We ran HSE06 hybrid DFT on interstitial carbon in rhombohedral BaTiO$_{3}$ (using elemental reference phases for the atomic chemical potentials) (remark: a lower state may be missing; not checked against measurements) and found that its formation energy with Fermi level in mid gap is 1.78 eV, its most stable charge with Fermi level in mid gap is 4 e, its formation energy with Fermi level at valence band top (charge +4) is -6.80 eV, its formation energy with Fermi level at valence band top (charge +2) is -0.95 eV, its formation energy with Fermi level at valence band top (charge -1) is 9.06 eV and its formation energy with Fermi level at valence band top (charge -2) is 12.79 eV.
When the surface reaction Al(CH$_{3}$)$_{2}$* + TiF$_{4}$* ⟶ Al(CH$_{3}$)$_{2}$F* + TiF$_{3}$* on the Al-terminated Al$_{3}$Ti(110) slab is calculated with rev-vdW-DF2 (remark: this method missed its lab check; the saddle has no imaginary mode on a rigid slab), the activation barrier from the separately adsorbed reactants is 0.63 eV.
We ran harmonic transition-state theory on r2SCAN+rVV10//rev-vdW-DF2 on the elementary step Ni(CO)$_{2}$* + * → Ni(CO)* + CO* on Ni(111) (remark: the same calculation in rev-vdW-DF2 missed its lab check on barriers) and found that its log10 of the forward rate constant in s⁻¹ (200 °C) is 10.2, its log10 of the forward rate constant in s⁻¹ (300 °C) is 10.6, its log10 of the forward rate constant in s⁻¹ (400 °C) is 10.9 and its log10 of the backward rate constant in s⁻¹ (300 °C, per site at unit coverages) is 11.5.
We ran DLPNO-CCSD(T)/CBS//B3LYP-D4 plus ωB97M-V/SMD solvation on the aqueous cleavage of the Si-C bond of Si(OH)3-CH2NH2 (a cluster model of a low-k film, as made or after a plasma) by OH⁻ (with 3 extra explicit water molecules and 1 M etchant, via an associative route) (remark: this method missed its lab check) and found that its Gibbs energy barrier at 25 °C (largest rise from the reactants or any minimum reached first) is 102.9 kJ/mol and its log10 of the Eyring rate per bond in s⁻¹ (25 °C, 1 mol/L of etchant) is -5.2.